Calculated properties

| Formula | Space group | Theory | Result |
|---|---|---|---|
| Ag6Al | R-3 | r²SCAN | formation energy from the elements -0.02 eV atom⁻¹ |
| C12H12Ag2N8Zn | P-421c | r²SCAN+rVV10 | average net Bader charge per Ag atom 0.51 e; average net Bader charge per Zn atom 1.25 e; average net Bader charge per C atom 0.60 e; average net Bader charge per N atom -1.33 e; average net Bader charge per H atom 0.10 e |
| Al4GeS7 | #31 | r²SCAN | compression modulus 26 GPa |
| CrCm2O6 | C2/c | HSE | computed band gap E_g 2.57 eV |
| Sc2Cu6Zn | #164 | r²SCAN | absorptive part of the interband relative permittivity at 3 eV 10; absorptive part of the interband relative permittivity at 5 eV 6.0 |
| Ni2SbSe3 | #166 | r²SCAN+rVV10 | spectral reflectance R(λ) at 450 nm 55 %; spectral reflectance R(λ) at 550 nm 57 %; spectral reflectance R(λ) at 633 nm 60 %; spectral reflectance R(λ) at 650 nm 61 % |
| La2Ni2Sn | #15 | r²SCAN | color coordinate L* 78; a* (CIELAB colour) -1; yellowness (b*) 1; metric chroma C*_ab 1 |
| Sr3CuTa2O9 | #12 | r²SCAN | band gap pressure coefficient -6.0 meV/GPa; computed band gap volume deformation potential 0.93 eV; computed volume deformation potential of the minimum direct band gap 0.89 eV; slope of ln(magnetic moment) vs. ln(volume) -0.04; bulk modulus 155 GPa |
| Rh2PdSn | #225 | r²SCAN | magnetic moment per atom 0.18 μB/atom |
| Cs2PbThS4 | #10 | r²SCAN+rVV10 | CBM effective mass 0.71 m_0 |
| Cu2Ge2AsP3 | C2 | r²SCAN | electric field gradient V_zz at Cu 2.24 ×10²¹ V/m²; Cu quadrupolar asymmetry parameter η_Q 0.52; magnitude of e²qQ/h at the Cu site 11.9 MHz; highest-frequency Cu NQR line 6.21 MHz; electric field gradient V_zz at Ge 0.96 ×10²¹ V/m²; Ge quadrupolar asymmetry parameter η_Q 0.63 |
| Bi6FeNb3O18 | P1 | r²SCAN+U | elastic tensor component C11 171 GPa; elastic tensor component C12 16.4 GPa; elastic tensor component C13 60.3 GPa; elastic tensor component C22 141 GPa; elastic tensor component C23 43.3 GPa; elastic tensor component C33 107 GPa |
| LaPtBN | #129 | r²SCAN | formation energy from the elements -1.25 eV atom⁻¹ |
| FePt8Zn2 | C2/m | r²SCAN | DOS(E_F) (with SOC) 0.76 per eV per atom; cohesive energy including spin-orbit coupling 4.73 eV atom⁻¹ |
| Y3Ru2Pd | #123 | r²SCAN | absorptive part of the interband relative permittivity at 0.5 eV 63; absorptive part of the interband relative permittivity at 0.75 eV 38; absorptive part of the interband relative permittivity at 1 eV 32; absorptive part of the interband relative permittivity at 1.25 eV 26; absorptive part of the interband relative permittivity at 1.5 eV 20; absorptive part of the interband relative permittivity at 2 eV 12 |
| LiAgPb2F6 | #148 | r²SCAN | electric field gradient V_zz at Li 0.066 ×10²¹ V/m²; Li quadrupolar asymmetry parameter η_Q 0.00; magnitude of e²qQ/h at the Li site 0.064 MHz; highest-frequency Li NQR line 0.032 MHz; electric field gradient V_zz at Ag 11.3 ×10²¹ V/m²; Ag quadrupolar asymmetry parameter η_Q 0.00 |